Calculated properties

formula & symmetry & system & functional & remark & result \\
\hline
an extra Ni atom in organosilicate glass (SiCOH) with CH2 as a quarter of its bridges & - & charge -1, Fermi level at mid-gap, mean over cells' lowest sites & HSE06 on r²SCAN geometries & not checked against measurements; the glass is a bond-switching model & solution energy (against a free Ni atom) 0.21 eV \\
an extra Y atom in amorphous Cu50Zr50 & - & relaxed from the largest voids, mean over sites & r²SCAN & not checked against measurements; a learned potential made the glass & solution energy (against bulk Y) 0.97 eV \\
IrSi (iridium monosilicide) & Pnma, orthorhombic & Y$_\text{Ir}$ defect & PBEsol on r²SCAN geometries & not checked against measurements & solution energy (against bulk Y and bulk Ir) 1.17 eV \\
Ga_i in amorphous HfO$_2$ & - & in charge state +3, E$_F$ = (E$_{VBM}$ + E$_{CBM}$)/2, averaged over the most favourable site per cell & r²SCAN+rVV10 on r²SCAN geometries & not checked against measurements; a learned potential made the glass & solution energy (against bulk Ga) -0.56 eV; solution energy (against a free Ga atom) -3.59 eV \\